First-principles data

formula	method	remark	result
gas-phase dissociative electron attachment e⁻ + GeMe3Cl → GeMe3⁻ + Cl	r2SCAN-D4//ωB97X-D3(BJ)	not checked against measurements	thermochemical threshold at 0 K 3.31 eV
surface reaction TiI₄* + AlI₃* ⟶ AlI₄* + TiI₃* on the Al-terminated Al₃Ti(110) slab	harmonic transition-state theory on rev-vdW-DF2	this method missed its lab check on barriers; a pose with a barely broken bond is lower; the program warned about an electronic state; close to its periodic image, so may depend on the cell's size; only an estimate, as no saddle converged; further bonds break past the saddle	log₁₀(k_−1/s⁻¹), reverse step, per site with θ = 1 for each reacting adsorbate, T = 300 °C 7.9